DFT results

Within r²SCAN+rVV10, a shorted ferroelectric capacitor with P4mm PbTiO3(001) meeting the terminal Co plane of CoAl(001) at both interfaces (16 cation planes thick, ending in TiO2 below and PbO above, CsCl-type CoAl strained to fit the film, abrupt single-domain model, polarized away from the top interface, at the interface that the polarization points toward) (remark: not checked against measurements) is found to have a distance from the film's outermost cations to the electrode's first plane of 1.69 Å, a buckling of the electrode's first plane of 0.00 Å, a Bader charge of the nearer half of the electrode of 0.46 e/nm², a mean Bader charge of the film's outermost O of -1.22 e and a greatest height of the film's O beyond its outermost cations of -0.22 Å.

a shorted capacitor of polar (Pca21) ZrO2 (001) between Ti-ended TiN(111) electrodes (8 cation planes thick, rock-salt TiN strained to fit the film, abrupt single-domain model, polarization counted from cubic fluorite, with 1 O removed for each outermost cation at its top interface, polarized away from the top interface, at the interface that the polarization points toward) was studied in r²SCAN+rVV10 (remark: not checked against measurements; the film reconstructed here), where its distance from the film's outermost cations to the electrode's first plane equals 2.60 Å, its buckling of the electrode's first plane equals 0.26 Å, its Bader charge of the nearer half of the electrode equals 5.66 e/nm², its mean Bader charge of the film's outermost O equals -1.42 e and its greatest height of the film's O beyond its outermost cations equals 1.51 Å.

Within r²SCAN+rVV10, a shorted ferroelectric capacitor with P4mm KNbO3(001) meeting the terminal Ir plane of IrAl(001) at both interfaces (16 cation planes thick, ending in NbO2 below and KO above, CsCl-type IrAl strained to fit the film, abrupt single-domain model, polarized toward the top interface, reached by spontaneous reversal from the opposite polarity, at the interface that the polarization points away from) (remark: not checked against measurements; the electrode is strained by up to 6.1%) is found to have a distance from the film's outermost cations to the electrode's first plane of 2.12 Å, a buckling of the electrode's first plane of 0.01 Å, a Bader charge of the nearer half of the electrode of 0.60 e/nm², a mean Bader charge of the film's outermost O of -1.15 e and a greatest height of the film's O beyond its outermost cations of 0.03 Å.

a tetragonal PbZr0.5Ti0.5O3(001) thin film (space group P4mm) with copper (001) top and bottom electrodes shorted together (16 cation planes thick, ending in (Zr,Ti)O2 below and PbO above, ordered alloy, fcc Cu strained to fit the film, single domain, polarized toward the top interface, at the interface that the polarization points toward) was studied in r²SCAN+rVV10 (remark: not checked against measurements), where its distance from the film's outermost cations to the electrode's first plane equals 2.44 Å, its buckling of the electrode's first plane equals 0.15 Å, its Bader charge of the nearer half of the electrode equals -0.88 e/nm², its mean Bader charge of the film's outermost O equals -1.21 e and its greatest height of the film's O beyond its outermost cations equals -0.46 Å.

(001)-oriented polar orthorhombic Hf0.5Zr0.5O2 (space group Pca2_1) between short-circuited tantalum-terminated TaN(111) electrodes (8 cation planes thick, ordered alloy, rock-salt TaN strained to fit the film, abrupt single-domain model, polarization counted from cubic fluorite, with 1/2 F added for each outermost cation at its top interface, polarized away from the top interface, at the interface that the polarization points away from) was studied in r²SCAN+rVV10 (remark: not checked against measurements; an electrode reconstructed; the film reconstructed here), where its distance from the film's outermost cations to the electrode's first plane equals 2.97 Å, its buckling of the electrode's first plane equals 0.21 Å, its Bader charge of the nearer half of the electrode equals 6.06 e/nm², its mean Bader charge of the film's outermost F equals -0.81 e, its mean Bader charge of the film's outermost O equals -1.34 e and its greatest height of the film's F beyond its outermost cations equals 1.44 Å.

Within r²SCAN+rVV10, a short-circuited SrNbO3(001)/wurtzite GaN(0001)/SrNbO3(001) capacitor with NbO2-terminated electrodes (8 cation planes thick, cubic perovskite SrNbO3 strained to fit the film, single domain, at the interface that the polarization points toward) (remark: not checked against measurements; an interface reacted; the film reconstructed here) is found to have a distance from the film's outermost cations to the electrode's first plane of 3.07 Å, a buckling of the electrode's first plane of 1.18 Å, a Bader charge of the nearer half of the electrode of 1.66 e/nm², a mean Bader charge of the film's outermost N of -1.54 e and a greatest height of the film's N beyond its outermost cations of 1.39 Å.

a shorted capacitor of wurtzite Al0.67Sc0.33N (0001) between W(110) electrodes (8 cation planes thick, ordered alloy with zigzag chains of the rarer cation, bcc W strained to fit the film, abrupt single-domain model, with 1 N added for each outermost cation at its top interface, polarized toward the top interface, at the interface that the polarization points toward) was studied in r²SCAN+rVV10 (remark: not checked against measurements), where its distance from the film's outermost cations to the electrode's first plane equals 3.14 Å, its buckling of the electrode's first plane equals 0.31 Å, its Bader charge of the nearer half of the electrode equals 10.29 e/nm², its mean Bader charge of the film's outermost N equals -1.83 e and its greatest height of the film's N beyond its outermost cations equals 2.34 Å.

Within r²SCAN+rVV10, a zero-bias MIM junction of FE ZrO2(001) (Pca2_1) with W(110) on both sides (8 cation planes thick, bcc W strained to fit the film, abrupt single-domain model, polarization counted from cubic fluorite, with 1 O removed for each outermost cation at its top interface, polarized toward the top interface, at the interface that the polarization points away from) (remark: not checked against measurements) is found to have a distance from the film's outermost cations to the electrode's first plane of 2.74 Å, a buckling of the electrode's first plane of 0.24 Å, a Bader charge of the nearer half of the electrode of 2.75 e/nm², a mean Bader charge of the film's outermost O of -1.26 e and a greatest height of the film's O beyond its outermost cations of 1.33 Å.